Calculated properties

## amorphous SiO2 surface with an OH density of 4.1 nm⁻², reaction O-H* + O-Zr(NEtMe)3* → (O)2Zr(NEtMe)2* + HNEtMe (later ligand exchange; following O-H* + Zr(NEtMe)4 → O-Zr(NEtMe)3* + HNEtMe; the grafted Zr is bonded to one O of the surface), slab model with a 1.45 nm² lateral cell
r²SCAN+rVV10 results
remark: one patch of a glass that a learned potential made
d(H–N) at the TS (bond formed): 1.28 angstrom
d(Zr–O) at the TS (bond formed): 3.23 angstrom
R(O-H) in the transition-state geometry, bond broken: 1.20 angstrom
R(Zr-N) in the transition-state geometry, bond broken: 2.17 angstrom
lower-bound estimate of the transition structure's imaginary frequency: 579 cm-1

## amorphous Si3N4 surface with 4.3 F atoms and 4.3 NH groups per nm², reaction aniline → NHPh* + H* (by N-H scission, opening one of the surface's Si-N bonds), 1.16 nm² of surface per supercell
r²SCAN+rVV10 results
remark: one patch of a glass that a learned potential made; the slab has a lower form
d_TS(H–N) of the bond formed in the reaction: 2.11 angstrom
d_TS(N–Si) of the bond formed in the reaction: 1.94 angstrom
N–H separation at the saddle point for the bond that breaks: 1.02 angstrom
N–Si separation at the saddle point for the bond that breaks: 2.44 angstrom
minimum possible magnitude of the transition state's imaginary frequency: 111 cm-1
ΔZPE‡ relative to the separated reactants: 0.07 eV

## hydroxylated m-ZrO2(-111), OH_br density = 4.5 nm⁻² (br = bridging), reaction O-Zr(NEtMe)3* + H2O → O-Zr(NEtMe)2(OH)* + HNEtMe (co-reactant's ligand exchange; following O-H* + Zr(NEtMe)4 → O-Zr(NEtMe)3* + HNEtMe; the grafted Zr is bonded to two O of the surface), slab model with a 1.33 nm² lateral cell
r²SCAN+rVV10 results
d(H–N) at the TS (bond formed): 1.45 angstrom
d(Zr–O) at the TS (bond formed): 2.42 angstrom
R(O-H) in the transition-state geometry, bond broken: 1.12 angstrom
R(Zr-N) in the transition-state geometry, bond broken: 2.27 angstrom
lower-bound estimate of the transition structure's imaginary frequency: 492 cm-1

## hydroxylated monoclinic HfO2(-111) with 2.3 terminal and 2.3 bridging OH/nm², reaction O-H* + HfCp(NMe2)3 → O-Hf(C5H5)(NMe2)2* + HNMe2 (first ligand exchange), slab model with a 1.31 nm² lateral cell
r²SCAN+rVV10 results
d(H–N) at the TS (bond formed): 1.43 angstrom
d(Hf–O) at the TS (bond formed): 2.87 angstrom
R(O-H) in the transition-state geometry, bond broken: 1.12 angstrom
R(Hf-N) in the transition-state geometry, bond broken: 2.23 angstrom
lower-bound estimate of the transition structure's imaginary frequency: 331 cm-1

## amorphous Al2O3 surface with an OH density of 7.2 nm⁻², reaction O-H* + Mo(NMe2)4 → O-Mo(NMe2)3* + HNMe2 (Mo(NMe2)4 = tetrakis(dimethylamido)molybdenum), 1.11 nm² of surface per supercell
r²SCAN+rVV10 results
remark: a structure isn't fully relaxed; one patch of a glass that a learned potential made; the slab has a lower form
d_TS(H–N) of the bond formed in the reaction: 1.21 angstrom
d_TS(Mo–O) of the bond formed in the reaction: 2.44 angstrom
O–H separation at the saddle point for the bond that breaks: 1.26 angstrom
Mo–N separation at the saddle point for the bond that breaks: 2.14 angstrom
minimum possible magnitude of the transition state's imaginary frequency: 912 cm-1
ΔZPE‡ relative to the separated reactants: 0.00 eV

## diamond(111), with one H on each top C atom, reaction C-H* + SiMe3(NMe2) → C-SiMe3* + HNMe2 (ligand exchange on a hydrogen-ended surface), slab model with a 0.88 nm² lateral cell
r²SCAN+rVV10 results
remark: a structure isn't fully relaxed
d(H–N) at the TS (bond formed): 1.02 angstrom
d(Si–C) at the TS (bond formed): 3.35 angstrom
R(C-H) in the transition-state geometry, bond broken: 2.77 angstrom
R(Si-N) in the transition-state geometry, bond broken: 2.26 angstrom
lower-bound estimate of the transition structure's imaginary frequency: 49 cm-1

## bare TiN(100) surface, reaction EtOH → OEt* + H* (by O-H scission, with the H going to the surface's N; EtOH = ethanol), 1.16 nm² of surface per supercell
r²SCAN+rVV10 results
d_TS(H–N) of the bond formed in the reaction: 1.26 angstrom
O–H separation at the saddle point for the bond that breaks: 1.27 angstrom
minimum possible magnitude of the transition state's imaginary frequency: 1076 cm-1
ΔZPE‡ relative to the separated reactants: -0.12 eV

## OH-terminated β-Ga2O3(010) with 5.8 terminal OH/nm² plus 5.8 bridging OH/nm², reaction O-H* + Hf(NMe2)4 → O-Hf(NMe2)3* + HNMe2 (first ligand exchange), slab model with a 1.37 nm² lateral cell
r²SCAN+rVV10 results
remark: other bonds change too
d(H–N) at the TS (bond formed): 1.56 angstrom
d(Hf–O) at the TS (bond formed): 2.25 angstrom
R(O-H) in the transition-state geometry, bond broken: 1.06 angstrom
R(Hf-N) in the transition-state geometry, bond broken: 2.23 angstrom
lower-bound estimate of the transition structure's imaginary frequency: 192 cm-1

## NH2/H-terminated AlN(10-10), with one NH2 per surface Al and one H per surface N, reaction N-AlMe2* + NH3 + NH3 → N-AlMe(NH2)* + CH4 + NH3 (co-reactant's ligand exchange; following N-H* + AlMe3 → N-AlMe2* + CH4; the grafted Al is bonded to one N and one NH2 of the surface), slab model with a 0.93 nm² lateral cell
r²SCAN+rVV10 results
d(H–N) at the TS (bond formed): 1.06 angstrom
d(H–C) at the TS (bond formed): 1.53 angstrom
d(Al–N) at the TS (bond formed): 1.87 angstrom
TS bond length of the shorter of the two N–H bonds that are cleaved: 1.22 angstrom
transition-state interatomic distance of the N–H bond broken in the reaction, larger of two values: 1.87 angstrom
R(Al-C) in the transition-state geometry, bond broken: 2.24 angstrom

## amorphous InGaZnO4 surface with an OH density of 6.9 nm⁻², reaction O-H* + O-Hf(NEtMe)3* → (O)2Hf(NEtMe)2* + HNEtMe (later ligand exchange; following O-H* + Hf(NEtMe)4 → O-Hf(NEtMe)3* + HNEtMe; the grafted Hf is bonded to two O of the surface), slab model with a 1.16 nm² lateral cell
r²SCAN+rVV10 results
remark: one patch of a glass that a learned potential made
d(H–N) at the TS (bond formed): 1.35 angstrom
d(Hf–O) at the TS (bond formed): 2.18 angstrom
R(O-H) in the transition-state geometry, bond broken: 1.18 angstrom
R(Ga-N) in the transition-state geometry, bond broken: 1.94 angstrom
R(Hf-N) in the transition-state geometry, bond broken: 4.58 angstrom
lower-bound estimate of the transition structure's imaginary frequency: 706 cm-1

## Si(100)-(2×1):NH2,H with one NH2 and one H per dimer and the NH2 groups aligned along one side of the row, reaction N-H* + Hf(NEtMe)4 → N-Hf(NEtMe)3* + HNEtMe (first ligand exchange), slab model with a 1.18 nm² lateral cell
r²SCAN+rVV10 results
remark: crowded by its periodic images
d(H–N) at the TS (bond formed): 1.35 angstrom
d(Hf–N) at the TS (bond formed): 2.43 angstrom
R(N-H) in the transition-state geometry, bond broken: 1.27 angstrom
R(Hf-N) in the transition-state geometry, bond broken: 2.24 angstrom
lower-bound estimate of the transition structure's imaginary frequency: 1107 cm-1

## hydroxylated wz-ZnO(0001) with 5.6 bridging OH per nm², reaction O-H* + In(NMe2)3 → O-In(NMe2)2* + HNMe2 (first ligand exchange), slab model with a 1.08 nm² lateral cell
r²SCAN+rVV10 results
remark: the polar slab has an unscreened field
d(H–N) at the TS (bond formed): 1.36 angstrom
d(In–O) at the TS (bond formed): 2.17 angstrom
R(O-H) in the transition-state geometry, bond broken: 1.16 angstrom
R(In-N) in the transition-state geometry, bond broken: 2.33 angstrom
lower-bound estimate of the transition structure's imaginary frequency: 862 cm-1

## clean Cu(111), reaction C4H4N* + H2O → pyrrole + OH* at a full inhibitor layer of pyrrole (bound by pyrrole → C4H4N* + ½ H2; 4.0 per nm²), 1.48 nm² of surface per supercell
r²SCAN+rVV10 results
d_TS(H–N) of the bond formed in the reaction: 1.20 angstrom
O–H separation at the saddle point for the bond that breaks: 1.28 angstrom
shorter of the two scissile carbon–copper bond distances at the transition state: 2.33 angstrom
longer of the two scissile C–Cu bond lengths in the TS geometry: 2.80 angstrom
N–Cu separation at the saddle point for the bond that breaks: 3.39 angstrom
minimum possible magnitude of the transition state's imaginary frequency: 602 cm-1

## hydroxylated bixbyite In2O3(111), OH_br density = 3.4 nm⁻² (br = bridging), reaction O-H* + Sn(NMe2)4 → O-Sn(NMe2)3* + HNMe2 (first ligand exchange), slab model with a 1.78 nm² lateral cell
r²SCAN+rVV10 results
d(H–N) at the TS (bond formed): 1.35 angstrom
d(Sn–O) at the TS (bond formed): 2.05 angstrom
R(O-H) in the transition-state geometry, bond broken: 1.16 angstrom
R(Sn-N) in the transition-state geometry, bond broken: 2.32 angstrom
lower-bound estimate of the transition structure's imaginary frequency: 821 cm-1

## otherwise clean GaN(11-20), reaction OH* → O* + H* (decomposition of an adsorbed fragment; the group's H moves to a surface N atom that is three or more bonds from its site, and its O atom bonds to a surface Ga atom that is two bonds from its site) at two bonded surface atoms (Ga-OH and N-H), simulation box cross-sectional area: 1.14 nm2
r²SCAN+rVV10 results
TS bond length of the new H-N bond: 1.14 angstrom
TS bond length of the new O-Ga bond: 2.22 angstrom
saddle-point distance R(O···H) of the bond broken in the reaction: 1.43 angstrom
lower bound on the imaginary barrier frequency ω‡: 722 cm-1

## Ge(100)-(2×1):OH,H with one OH and one H per dimer and the OH groups aligned along one side of the row, reaction O-H* + SiH3(NiPr2) → O-SiH3* + HNiPr2 (first ligand exchange), slab model with a 1.28 nm² lateral cell
r²SCAN+rVV10 results
d(H–N) at the TS (bond formed): 1.08 angstrom
d(Si–O) at the TS (bond formed): 2.42 angstrom
R(O-H) in the transition-state geometry, bond broken: 1.53 angstrom
R(Si-N) in the transition-state geometry, bond broken: 1.85 angstrom
lower-bound estimate of the transition structure's imaginary frequency: 114 cm-1

## Ru(0001), with a quarter layer of O in hcp hollows (2×2), reaction NH3 → NH2* + H* (dissociative adsorption), 1.01 nm² cell
r²SCAN+rVV10 results
R(H-N) in the transition-state geometry, bond broken: 2.46 angstrom
lower-bound estimate of the transition structure's imaginary frequency: 178 cm-1

## O-precovered Mo(110) (0.5 ML, 3-fold hollows, 2×1 overlayer), reaction NH3 → NH2* + H* (dissociative adsorption), slab model with a 1.12 nm² lateral cell
r²SCAN+rVV10 results
R(H-N) in the transition-state geometry, bond broken: 1.45 angstrom
lower-bound estimate of the transition structure's imaginary frequency: 1104 cm-1

## amorphous Si2N2O (1.7 NH2/nm², 3.4 OH/nm², 3.4 NH/nm²), reaction aniline → NHPh* + H* (by N-H scission, opening one of the surface's Si-N bonds), 1.18 nm² of surface per supercell
r²SCAN+rVV10 results
remark: one patch of a glass that a learned potential made; the slab has a lower form
d_TS(H–N) of the bond formed in the reaction: 1.25 angstrom
d_TS(N–Si) of the bond formed in the reaction: 2.01 angstrom
N–H separation at the saddle point for the bond that breaks: 1.34 angstrom
N–Si separation at the saddle point for the bond that breaks: 1.97 angstrom
minimum possible magnitude of the transition state's imaginary frequency: 1292 cm-1